| Crystal | Space group | Method | Elastic constant C44 [GPa] | Poisson's ratio (Hill average) | Longitudinal speed of sound in a polycrystal [km/s] | Transverse speed of sound in a polycrystal [km/s] | Elastic Debye temperature [K] |
|---|---|---|---|---|---|---|---|
| calcium indium manganese sulfide Ca₂In₃MnS₈ | R3̄m, rhombohedral | SevenNet-l3i5 (machine-learned potential) | 8.68 | 0.424 | 4.342 | 1.577 | 184.2 |
| AgFeRh4Al2 | P4/mmm | MACE-MPA-0 (machine-learned potential) | 97.15 | 0.333 | 5.517 | 2.760 | 379.9 |